CeGd2In3 [P4/mmm]; PET-OMat-S (machine-learned potential); shear modulus (Hill average): 19.31 GPa; Young's modulus (Hill average): 49.91 GPa; elastic constant C11: 55.65 GPa; elastic constant C12: 23.90 GPa; elastic constant C13: 48.40 GPa; elastic constant C33: 68.48 GPa
tetragonal RbMg4PAs2 [P4/mmm, tetragonal], keeping the CsMg4PAs2 lattice; DFT (r2SCAN); shear modulus (Hill average): 14.70 GPa; Young's modulus (Hill average): 37.12 GPa; elastic constant C11: 85.06 GPa; elastic constant C12: 11.67 GPa; elastic constant C13: 5.14 GPa
tetragonal Ag2Cu2TiS4 [I-42m, tetragonal]; PET-OMat-S (machine-learned potential); shear modulus (Hill average): 24.47 GPa; Young's modulus (Hill average): 64.55 GPa; elastic constant C11: 95.62 GPa; elastic constant C12: 36.72 GPa; elastic constant C13: 45.45 GPa; elastic constant C33: 88.54 GPa
tetragonal Al8Pb [I4/mmm, tetragonal], keeping the Al8Ge lattice; PET-MAD-S 1.6 (machine-learned potential); shear modulus (Hill average): 36.37 GPa; Young's modulus (Hill average): 99.05 GPa; elastic constant C11: 168.2 GPa; elastic constant C12: 92.56 GPa; elastic constant C13: 98.98 GPa; elastic constant C33: 156.4 GPa